First-principles data

dissociative ionization of gaseous IrCl(PF3)2 to IrCl(PF3)⁺ + PF3 + 2e⁻ by electron impact by r2SCAN-D4//ωB97X-D3(BJ) (remark: not checked against measurements) => Eth (thermochemical, 0 K) 11.54 eV
RhAl (No. 221), cleavage on the (110) plane, separated between two adjacent mixed Rh–Al layers, originally 2.10 Å apart by PBEsol on rescaled r2SCAN geometries (remark: not checked against measurements) => Griffith work of fracture after relaxation in a 1×1 in-plane cell (both fracture surfaces together) 4.10 J m-2, unrelaxed cleavage energy (total for both faces) 4.37 J m-2, σ_max of the rigid traction–separation curve (estimated at the r²SCAN peak position) 30.3 GPa
amorphous TiO2 with 4.1 OH per nm², reaction O-H* + Ru(EtCp)2 → O-Ru(EtCp)* + EtCpH (Ru(EtCp)2 = bis(ethylcyclopentadienyl)ruthenium) at a full inhibitor layer of trimethoxy(propyl)silane (bound by Si(nPr)(OMe)3 + H* → SiC5H13O2* + CH4O; 2.0 per nm²), less one molecule per cell,, 1.46 nm² cell by rev-vdW-DF2//r2SCAN+rVV10 (remark: not checked against measurements; one patch of a glass that a learned potential made) => ΔE‡ relative to the separated reactants 0.87 eV, activation barrier relative to the adsorbed state 1.71 eV, change in transition-state energy due to the inhibitor (inhibited − uninhibited, most favorable site on each) 0.42 eV, reaction energy before product desorption, relative to the separated reactants -0.13 eV, reaction energy to the fully separated products, referenced to the separated reactants 1.66 eV
unsupported 10-cation-layer Hf0.5Zr0.5O2 (110) slab cleaved from the monoclinic P21/c phase, clean surfaces, Hf and Zr occupying alternate lattice planes by PBEsol on r2SCAN+rVV10 geometries (remark: not checked against measurements) => γ_surf (mean of both faces) 1.45 J m-2, relative energy with the bulk monoclinic (P21/c) phase set to zero 346.5 meV per cation, energy of the parent bulk crystal relative to the bulk monoclinic (P21/c) phase 0.1 meV per cation, absolute difference in E_vac between the top and bottom surfaces 0.07 eV
a-InGaZnO4 cooled at a rate of 270 × 10¹² K/s, Ga atom (with a share of the trapped electrons; neighbours O at 1.89, 1.92, 2.09 and 2.28 Å; nearest metal In at 3.01 Å; 1.72 Å from the defect) at an O vacancy (charge 0; the missing O was bonded to 2 In and 1 Ga; nearest metals Ga at 1.7 Å, In at 2.0 Å, In at 2.5 Å, Zn at 2.9 Å and In at 3.0 Å) by r²SCAN (remark: not checked against measurements; a learned potential made the glass; with the core hole its sign may differ) => initial-state Ga 1s binding energy relative to the average for gallium in the defect-free film 0.49 eV, initial-state Ga 1s core-level binding energy shift relative to the same atom in the defect-free structure 0.18 eV
one Au atom on free-standing pristine monolayer 1T-ZrS2 by HSE06+rVV10 on r2SCAN+rVV10 geometries (remark: the same calculation in r2SCAN+rVV10 missed its lab check; may not be converged) => −ΔE_ads at the most stable site, relative to the free atom 1.37 eV, ΔETS for atom permeation, referenced to the gas-phase atom 0.71 eV
wurtzite Al0.75Sc0.25N with In on 2.08% of the cation sites, stress-free, one quasi-random Al35Sc12InN48 cell, lowest unconstrained path found for polarization reversal in 48 formula units by r²SCAN (remark: not checked against measurements) => barrier height for polarization switching 76.0 meV per formula unit
tetragonal (P42/nmc) HfO2 with Y on 6.25% of the cation sites and Nb on 6.25% of the cation sites, stress-free, one quasi-random Hf28Y2Nb2O64 cell by r²SCAN (remark: not checked against measurements) => pseudocubic short-axis length 5.080 angstrom, intermediate-length cell edge in the pseudocubic setting 5.091 angstrom, longest cell edge in the pseudocubic setting 5.210 angstrom
MgO, T = 300 K, BTE-RTA by HSE06 (partly with r2SCAN force constants) + Boltzmann transport (3- and 4-phonon and isotope scattering) => mean free path below which phonons carry 10% of the heat 6.6 nm, mean free path below which phonons carry 50% of the heat 41 nm, mean free path below which phonons carry 90% of the heat 2000 nm
diamond (C), hafnium at a substitutional site (Hf_C), charge state 0, 1×10²⁰ defects per cm³ by HSE06 (partly with r2SCAN force constants) + T-matrix and Boltzmann transport (remark: the same calculation in r2SCAN missed its lab check; from a small supercell, whose images affect the defect strongly) => average defect scattering rate of 4 THz phonons from mass contrast alone 21 ns⁻¹, average defect scattering rate of 6 THz phonons from mass contrast alone 1200 ns⁻¹, average defect scattering rate of 8 THz phonons from mass contrast alone 290 ns⁻¹, average defect scattering rate of 12 THz phonons from mass contrast alone 79 ns⁻¹, average defect scattering rate of 16 THz phonons from mass contrast alone 56 ns⁻¹, average defect scattering rate of 24 THz phonons from mass contrast alone 75 ns⁻¹
F atom elimination from CHFBrI upon gas-phase electron capture to leave the CHBrI⁻ anion by ωB97M-V//ωB97X-D3(BJ) (remark: not checked against measurements) => Eth (thermochemical, 0 K) 2.76 eV
NiAs-type PtBi, r2SCAN-relaxed structure by r2SCAN+SOC => G/A (ballistic) across (0001) 0.622 ×10¹⁵ S/m², G/A (ballistic) across (10-10) 0.723 ×10¹⁵ S/m², G/A (ballistic) across (11-20) 0.742 ×10¹⁵ S/m², G/A (ballistic) across (10-11) 0.693 ×10¹⁵ S/m²
reactant complex of the gas-phase oxidative addition Ru(tmm)(CO)2 + CH3CH2I → Ru(C2H5)(tmm)I(CO)2, singlet; tmm: trimethylenemethane by ωB97X-D3(BJ) => r(C–I) of the scissile bond 2.13 angstrom, C-I Mayer bond order (bond broken by the reaction) 1.00, Ru-C bond distance (bond that forms during the reaction) 3.77 angstrom, Ru-C MBO (bond formed on reaction) 0.00, Ru-I bond distance (bond that forms during the reaction) 2.66 angstrom, Ru-I MBO (bond formed on reaction) 0.57
diamond cubic Si (Fd-3m), interstitial Ca, net spin 1 μB at charge +1 and 2 μB at charge 0 by DD-r2SCAN (remark: the spin is unsure; depends on the cell's size; such values missed their lab check) => vertical emission energy for recombination of a conduction band electron with the defect in charge state +1 0.07 eV, E_abs for electron photoemission to the conduction band from q = 0 (vertical) 0.11 eV, vertical PL energy, valence band hole captured by the defect at q = 0 1.04 eV, vertical hole photoionization energy of the defect in charge state +1 1.08 eV
Ir(MeCp)(chd) adsorbed on Ir(211), chd: 1,3-cyclohexadiene by optB88-vdW//rev-vdW-DF2 (remark: the same calculation in rev-vdW-DF2 missed its lab check; some starts fell apart, so it may be short-lived) => ΔE_ads (negative for stable adsorption) -4.77 eV, reaction energy of formation from solid iridium, gaseous CH4 and gaseous H2 8.81 eV
gaseous CuO2, name: copper dioxide by binary-encounter-Bethe (BEB) theory on Hartree-Fock orbitals with an ωB97M-V threshold (remark: not checked against measurements; its ionization threshold is unsure; Hartree-Fock's electronic state may differ from DFT's; a ground state's spin is unsure) => total electron-impact ionization cross section at 12 eV 0.0839 Å², total electron-impact ionization cross section at 15 eV 0.382 Å², total electron-impact ionization cross section at 20 eV 1.28 Å², total electron-impact ionization cross section at 30 eV 2.82 Å², total electron-impact ionization cross section at 50 eV 4.47 Å², total electron-impact ionization cross section at 70 eV 5.14 Å²
wurtzite AlN with 4.17% Li and 4.17% V on the cation sublattice, unstressed single-domain crystal, disorder represented by a single Al44Li2V2N48 quasirandom cell by PBEsol (remark: not checked against measurements) => C11 348 GPa, C12 132 GPa, C13 107 GPa, C33 311 GPa, C44 103 GPa
amorphous In-Ga-Zn-O (In:Ga:Zn = 5:1:3), Zn atom (bonded to 5 O; 3.55 Å from the defect) at an O vacancy holding one H (charge -1; as H on metal; the missing O was bonded to 3 In and 1 Zn; nearest metals In at 1.9 Å, Zn at 2.3 Å, In at 2.3 Å, In at 2.5 Å and In at 3.7 Å) by r²SCAN (remark: such values missed their lab check; a learned potential made the glass; it may ionize in a larger cell; metals trap two of the electrons, and in HSE06 such forms are almost never as stable as charge +1) => C_Q(⁶⁷Zn) 11.9 MHz, quadrupolar asymmetry 0.28
the reaction cyclo[CH(O)CH2CH2CHCHCH]* + O* → cyclo[CCH(O)CH2CH2CHCH]* + OH* on Ru(10-11) by rev-vdW-DF2 (remark: this method missed its lab check) => transition-state energy relative to the separately adsorbed reactants 1.25 eV
P21/c monoclinic phase of HfO2 with Ca dopants at 3.12% of cation sites and charge-neutralizing O vacancies at 1.56% of sites, epitaxially strained to the (001) plane of the polar phase at -1% biaxial strain, in its own lowest-energy orientation, single Hf31CaO63 SQS by r²SCAN (remark: not checked against measurements) => mean strain-clamped static permittivity, electronic plus ionic 17.0, clamped out-of-plane static dielectric constant with the long axis normal to the film and the 2-fold axis in-plane 14.7, mean high-frequency relative permittivity 4.52, lowest principal clamped static permittivity ε^S 14.3, second-largest principal static permittivity at constant strain 18.2, highest principal component of the static clamped-strain permittivity 18.5
the aqueous cleavage of the Sn-O bond of Sn(CH3)(OH)2-OSn(OH)2CH3 (a cluster model of a tin-oxo resist) by F⁻, 3 further explicit waters, etchant at 1 mol/L, a path on which the metal first binds the new group by ωB97M-V/C-PCM//B3LYP-D4 (remark: this method missed its lab check; the change with temperature is unreliable; the metal has fewer neighbors than in many solids, so may react far more easily than its film; the metal may hold too few waters; ωB97M-V's barriers on metals are below measured ones; forms with a further bridge, which can be much lower, were left out) => log₁₀(k_TST/s⁻¹) per bond (80 °C, [etchant] = 1 M) 6.6
MoSi2 (No. 139), titanium-for-molybdenum substitution (Ti_Mo) by optB86b-vdW on r2SCAN geometries (remark: not checked against measurements; may not be converged with the cell's size) => solution energy of Ti relative to bulk Ti and bulk Mo 0.23 eV
baddeleyite-type HfO2, bromine-for-oxygen substitution (Br_O), on O bonded to 3 Hf at 2.08 Å on average, magnetization 1 μB per cell at charge 0 and 0 μB per cell at charge -1 by r²SCAN (remark: one charge would lose its carrier to a band; the host also self-traps holes; such energies were too low in their lab check) => vertical PL energy, valence band hole captured by the defect at q = -1 4.09 eV
Zn + Bi system (two neutral atoms in free space), state: lowest found, ratio: interaction energy / unscreened nuclear repulsion energy by scalar-relativistic r2SCAN (remark: not checked against measurements) => screening function at an interatomic distance of 0.35 Å 0.0847, screening function at an interatomic distance of 0.4 Å 0.0667, screening function at an interatomic distance of 0.45 Å 0.0532, screening function at an interatomic distance of 0.5 Å 0.0423, screening function at an interatomic distance of 0.6 Å 0.0268, screening function at an interatomic distance of 0.7 Å 0.0177